N on Si's site near the interface of pseudomorphic Si0.75Ge0.25 on Si(001), 0.3 Å from interface 1 on the Si0.75Ge0.25 side, at a site with 1 Ge and 3 Si nearest neighbours; HISS (remark: one site in one model; shallow levels aren't counted); stable charge with the Fermi level at the VBM of Si0.75Ge0.25 1 e; stable charge with the Fermi level at the CBM of Si0.75Ge0.25 -1 e
N on Si's site near the interface of SiO2 on Si0.75Ge0.25(001) strained to Si, d_int = 8.1 Å (in Si0.75Ge0.25, from interface #1); HSE06 hybrid DFT (remark: one site in one model; shallow levels aren't counted); stable charge with the Fermi level at the VBM of Si0.75Ge0.25 1 e; stable charge with the Fermi level at the CBM of Si0.75Ge0.25 -1 e